Simulation summary

Ca3Pd5Zn2 (P4/mbm, No. 127); r2SCAN; CIELAB lightness: 82; CIE 1976 a* coordinate: -2; b*: 3; CIE 1976 a,b chroma: 3
Mg4Pt2Au (R-3m, No. 166); r2SCAN; intraband plasma frequency: 5.59 eV; Fermi velocity v_F (rms): 7.79 ×10⁵ m/s; resistivity–mean free path product (ρλ): 13.0 ×10⁻¹⁶ Ω m²; lowest plasma frequency ω_p: 4.71 eV; largest principal value of ω_p: 5.98 eV; resistivity–mean free path product along the best axis: 11.8 ×10⁻¹⁶ Ω m²
Pa4PSe2S (P2/m, No. 10); r2SCAN; mean atomic volume: 22.7 A^3/atom
RbTlAu2S2 (Amm2); r2SCAN+rVV10; mean atomic volume: 27.6 A^3/atom
Ni3Co2Te8 (C2/m); r2SCAN; number of electrons in occupied 3d states per Ni atom: 8.8; occupied Ni 3d band center relative to the Fermi level: -2.43 eV; number of electrons in occupied 3d states per Co atom: 8.0; occupied Co 3d band center relative to the Fermi level: -1.74 eV; number of electrons in occupied 5s states per Te atom: 1.9; occupied Te 5s band center relative to the Fermi level: -11.77 eV
C21H17AsO (P21, No. 4); r2SCAN+rVV10; conduction-band effective mass: 6.00 m_e
Y4SnBi3 (Pm-3m); r2SCAN+rVV10; bulk modulus: 60 GPa
Rb2BaGeBr6 (P21/c); r2SCAN+rVV10; shortest Ge–Br bond length: 2.79 Å; shortest Ba–Br bond length: 3.16 Å; shortest Rb–Br bond length: 3.39 Å